Computed values

| Formula | Functional | Isotropic shear modulus [GPa] | Isotropic Young's modulus [GPa] | Isotropic Poisson's ratio | Elastic constant C11 [GPa] | Elastic constant C12 [GPa] | Elastic constant C13 [GPa] | expt. |
|---|---|---|---|---|---|---|---|---|
| rock-salt ytterbium arsenide | AM05 | 32.5 | 83.2 | 0.280 | 162 | 13.5 | 13.5 | C11 = 250.5 GPa (NaCl structure, single crystal, Brillouin scattering), C12 = 147.8 GPa (NaCl structure, single crystal, Brillouin scattering) |